r²SCAN run on Mg₂GeSiN₄ [Pmn2₁] finished: static dielectric constant = 8.5
r2SCAN+rVV10 run on Ba₂GeTe₂S₂ [P2₁/m], for T = 300 K finished: frequency below which heat is carried (50%) = 28 cm-1, frequency below which heat is carried (90%) = 69 cm-1
r²SCAN run on half-Heusler VCoSn [F-43m] (remark: signs depend on the cell's orientation) finished: ions' part of the Pockels coefficient (r41) = -1.00 pm/V
r²SCAN run on Pt₅TlSi [P4/mmm] finished: plasma energy = 4.6 eV, root mean square Fermi speed = 0.54 ×10⁶ m/s, states of both spins at Fermi level = 0.45 per eV per atom, electron phonon coupling lambda = 0.34, transport electron phonon coupling = 0.35, phonon energy below which half of the transport coupling lies = 8.9 meV
r2SCAN+rVV10 run on Sc4Te5Se [C2/m], at 300 K finished: median speed (heat carriers along the worst direction) = 1.2 km/s, median lifetime (heat carriers along the worst direction) = 28 ps
r2SCAN+U run on Na₅MnO₄ [Pmn2₁] finished: nearest neighbours (Mn–O) = 1.90 Å, nearest neighbours (Na–O) = 2.25 Å
r²SCAN run on K₂Hg₃Ge₂S₈ [C2] finished: refractive indices for light polarised (along b) = 2.112, refractive indices for light polarised (at θ = 41° from z and φ = 180° from x) = 2.254, refractive indices for light polarised (at θ = 49° from z and φ = 0° from x) = 2.395
HSE06 + SOC run on norsethite barium magnesium carbonate [R-3c], electron transport finished: Seebeck coefficient at 300 K (doping 1e+18 per cm³) = -495 μV/K, Seebeck coefficient at 300 K (doping 1e+19 per cm³) = -300 μV/K, Seebeck coefficient at 300 K (doping 1e+20 per cm³) = -134 μV/K, Seebeck coefficient at 300 K (doping 1e+21 per cm³) = -44 μV/K
r2SCAN + SOC run on Cu2ZnGeSe2S2 [Pmn21] (remark: The undoped crystal's own electrons and holes change the coefficient by 10 μV/K or more up to 10¹⁸ per cm³ at 600 K and up to 10¹⁹ at 900 K, and the second set's often at heavier doping and lower temperature too. Those values, of which some even have their sign reversed, hang on the gap, and on giving electrons and holes the same relaxation time. r2SCAN usually makes a gap too narrow. HSE06 gives these bands a gap of 1.45 eV) finished: undoped carriers of each sign (600 K) = 4.6e+16 per cm³, undoped carriers of each sign (900 K) = 8.7e+17 per cm³
r2SCAN+U run on Rb₂LiVCl₆ [C2/m] finished: formation energy = -1.96 eV/atom
HSE run on Ti₃SnO₇ [P2₁/m] finished: electronic permittivity = 5.65, refractive index = 2.38, birefringence = 0.082, reflectance below the gap = 0.166, electronic polarisability = 19.1 Å³ per formula unit
r2SCAN+rVV10 run on Ba₂MgBi₂ [Cmc2₁] finished: rms displacement at 298 K (Bi, a) = 0.102 Å, rms displacement at 298 K (Bi, b) = 0.117 Å, rms displacement at 298 K (Bi, c) = 0.132 Å
r²SCAN run on Ag₂SnF₆ [P4₂/mnm] finished: nearest neighbours (Sn–F) = 1.97 Å, nearest neighbours (Ag–F) = 2.40 Å
HSE06 + SOC run on bismuth copper oxytelluride [P4/nmm] finished: undoped Seebeck coefficient with scattering by density of states (300 K) = 27 μV/K, undoped Seebeck coefficient with scattering by density of states (600 K) = -120 μV/K, undoped Seebeck coefficient with scattering by density of states (900 K) = -105 μV/K
r2SCAN + SOC run on Ca₂AgTaO₆ [P2₁/m], holes (remark: The undoped crystal's own electrons and holes change the coefficient by 10 μV/K or more up to 10¹⁸ per cm³ at 600 K and up to 10¹⁹ at 900 K, and the second set's often at heavier doping and lower temperature too. Those values, of which some even have their sign reversed, hang on the gap, and on giving electrons and holes the same relaxation time. r2SCAN usually makes a gap too narrow. HSE06 gives these bands a gap of 1.67 eV) finished: highest power factor over relaxation time (300 K) = 30 ×10¹⁰ W/(m K² s), highest power factor over relaxation time (600 K) = 41 ×10¹⁰ W/(m K² s), highest power factor over relaxation time (900 K) = 41 ×10¹⁰ W/(m K² s)
PBEsol+U run on EuMg₂Bi₂ [P-3m1] finished: strongest infrared line = 197 cm-1, strongest infrared line's intensity = 705 km/mol, total infrared intensity = 1239 km/mol, highest polar longitudinal frequency = 234 cm-1